First-principles data

Crystal & Case & Theory & Result \\
\hline
monoclinic (P21/c) Hf0.5Zr0.5O2 with Ba on 6.25% of the cation sites and compensating vacancies on 3.12% of the O sites & clamped to the polar phase's (001) plane at 0% biaxial strain, in its own lowest orientation, one quasi-random Hf15Zr15Ba2O62 cell & r2SCAN+rVV10 & mean Z* of Ba 2.88 e; mean Z* of Hf 5.15 e; mean Z* of Zr 5.20 e; mean Z* of O -2.60 e \\
barium and molybdenum co-doped tetragonal-phase ZrO$_2$ (P42/nmc), at 3.12% and 3.12% of cation sites, respectively & 0 GPa, Zr$_{30}$BaMoO$_{64}$ quasirandom supercell, single configuration & r2SCAN+rVV10 & mean Z* of Ba 2.86 e; mean Z* of Zr 5.45 e; mean Z* of Mo 5.65 e; mean Z* of O -2.69 e \\